Simulation summary

At the r2SCAN+rVV10//rev-vdW-DF2 level, the reaction Ir(CH3C(O)CHC(CH2)O)(acac)* → Ir(acac)* + CH3C(O)CHC(CH2)O* on Si-terminated IrSi(011) (axes b < a < c) (acac: acetylacetonate) (remark: this method puts whole depositions too far uphill) shows a ΔE_r (each adsorbed species calculated separately) of -0.78 eV.
According to PBEsol, (Ca, Si)-codoped w-AlN with Ca on 8.33% and Si on 8.33% of cation sites ((0001) film at -3% biaxial strain, one quasi-random Al40Ca4Si4N48 cell, single domain) (remark: the same calculation in r2SCAN+rVV10 missed its lab check) has a piezoelectric strain coefficient d33,f of a clamped thin film, normal to the film plane of 2.66 pm/V.
At the HSE06 ΔSCF on r2SCAN+rVV10 geometries level, a Cl atom (bonded to Si; accepting an H bond from N) of intact adsorbed SiHCl3 on Si(100)-(2×1) with every dimer capped by one NH2 and one H, the NH2 groups aligned on one side of the row (coverage 0.85 per nm²) (remark: not checked against measurements) shows a ΔE_B(Cl 2p3/2) relative to Si-bonded Cl in SiHCl3 gas of -3.77 eV.
According to RPBE//r2SCAN+rVV10, the etch step HCl(g) → Cl (on 1 Ir) + H (on 1 Ir) (HCl breaking its H-Cl bond) on clean Ir(111) surface (1.02 nm² cell) (remark: not checked against measurements) has an adsorption energy before reaction (negative if bound) of 0.27 eV and a reaction energy referenced to the separated reactants of -0.42 eV.